With r2SCAN meta-GGA, we obtain for BaSnP<sub>2</sub>S<sub>6</sub> [P2<sub>1</sub>, No. 4] a calculated energy gap of 2.9 eV.

Calculations on ScTiCoZn [F-43m, No. 216] with r2SCAN meta-GGA yield a calculated energy gap of 0.0 eV.

Calculations on Sr2PH [P21/c] with r2SCAN+rVV10 yield a calculated energy gap of 1.9 eV.

Calculations on YGeTe4 [P4/nmm] with optB86b-vdW yield a calculated energy gap of 0.0 eV.

Calculations on Ag<sub>2</sub>MgGeTe<sub>4</sub> [I-4, No. 82] with HSE06 hybrid DFT yield a calculated energy gap of 1.1 eV.

With HSE06 hybrid DFT, we obtain for HgB<sub>2</sub>Se<sub>2</sub> [P-3m1, No. 164] a calculated energy gap of 0.7 eV.

Calculations on Mg<sub>4</sub>ZrN<sub>4</sub> [P-1, No. 2] with HSE06 hybrid DFT yield a calculated energy gap of 2.4 eV.

With r2SCAN+rVV10, we obtain for NbAgSe3 [Pnma, no. 62] a calculated energy gap of 0.0 eV.